{"formula": "rock-salt magnesium oxide", "case": "Sc atom occupying a Mg lattice site neighboring a N atom occupying an O lattice site, charge-state-specific ground-state geometry", "xc": "DD-r2SCAN", "remark": "the supercell may bias an open shell's anisotropy; not checked against measurements", "lowest of the three principal elastic dipole components, charge +1, Fermi level pinned to the VBM (positive = lattice dilation) [eV]": 5.1, "intermediate principal component of the defect elastic dipole in charge state +1, Fermi energy at the valence-band maximum, positive for a defect that expands the host [eV]": 9.3, "elastic dipole tensor, max. principal value (q = +1, EF at VBM, > 0 for expansion) [eV]": 11.7}
{"formula": "MoP(PF3)3* dissociation to Mo(PF3)3* and P* on the Mo/N termination of β-Mo2N(001)", "xc": "r2SCAN+rVV10//rev-vdW-DF2", "remark": "the same calculation in rev-vdW-DF2 missed its lab check; the program warned about an electronic state; no saddle was found on the path", "barrier along the proposed path, relative to the adsorbed reactant [eV]": 0.14}
{"formula": "hafnium silicate", "sg": "I41/amd, tetragonal", "case": "Cu atom occupying a Si lattice site", "xc": "DD-RSH-CAM", "remark": "this method missed its lab check on levels", "emission FWHM at 300 K for electron capture in charge state -1 [eV]": 0.83}
{"formula": "amorphous In-Ga-Zn-O (In:Ga:Zn = 1:4:1)", "case": "Ga atom (neighbours O at 1.94, 1.95, 1.99, 2.13 and 2.14 Å; H at 1.66 Å; nearest metal Zn at 2.63 Å; 1.66 Å from the defect) at an O vacancy holding two H (charge 0; as two H on metals; the missing O was bonded to 3 Ga and 1 Zn; nearest metals Ga at 1.7 Å, Ga at 2.0 Å, Ga at 2.4 Å, Zn at 2.7 Å and Ga at 3.5 Å)", "xc": "HSE06 ΔSCF on r2SCAN geometries", "remark": "not checked against measurements; a learned potential made the glass", "Ga 2p XPS binding energy shift vs. the mean over Ga atoms in the defect-free film [eV]": -0.45}